Calculated properties

Within RPBE, Ta diffusion along the Σ9 (221)[1-10] symmetric tilt grain boundary in fcc Rh (remark: the same calculation in r2SCAN missed its lab check) is found to have a migration barrier of the pair of substitutional Ta and a vacancy on Rh sites (along [1-10]) of 1.16 eV, a migration barrier of the pair of substitutional Ta and a vacancy on Rh sites (along [11-4]) of 1.19 eV, a migration barrier of the Ta interstitial or interstitialcy (along [1-10]) of 1.00 eV and a migration barrier of the Ta interstitial or interstitialcy (along [11-4]) of 1.40 eV.